Computed values

Crystal	Space group	Case	measured	Theory	Remark	Formation energy [eV per atom]
SnBiSbTe4	#160	-	-	rev-vdW-DF2	-	-0.2
Hf3Ge3N8	R3	-	-	GGA-PBE	doubtful	-0.7
HgMgZn2S2Se2	Ima2	-	-	MACE-MPA-0 (machine-learned potential)	-	-0.7
RbBSe3	#14	-	-	SevenNet-l3i5 (machine-learned potential)	-	-0.6
MgZnSe2	#156	-	-	GGA-PBEsol	-	-0.9
BiSbI5Br	-	sheet	-	GGA-PBE	-	-0.6
HfSn3O8	#71	-	-	r²SCAN	-	-2.4
MgZnIn4O8	#216	-	-	GGA-PBEsol	-	-1.8
BaCuGaP2	#119	-	-	GGA-PBE	-	-0.6
Ba2Pd7Hg3O14	#12	-	-	r²SCAN	doubtful: it includes the strain energy of another functional's geometry	-1.0
FePt2Ni3	#123	-	-	GGA-PBEsol	-	-0.1
Sb2S3	C2/m	-	Sb2S3 (amorphous, orange): formation enthalpy -36 kcal/mol (298 K)	rVV10	doubtful: it includes the strain energy of another functional's geometry	-0.3